Calculated properties

At the r2SCAN level, a Ga atom (bonded to 4 O and 1 H; to 4 O without the defect; 1.79 Å from the defect) at an O vacancy holding two H (charge 0; as two H on metals; the missing O was bonded to 2 In and 2 Zn; nearest metals Zn at 1.8 Å, Zn at 2.0 Å, In at 2.2 Å, Ga at 3.4 Å and Ga at 3.5 Å) in InGaZnO$_{4}$ quenched into the amorphous state at 270 K ps⁻¹ (remark: such values missed their lab check; a learned potential made the glass; includes a lasting rearrangement of the glass) shows a quadrupole coupling C_Q of ⁷¹Ga of 14.7 MHz and a field-gradient asymmetry η of 0.87.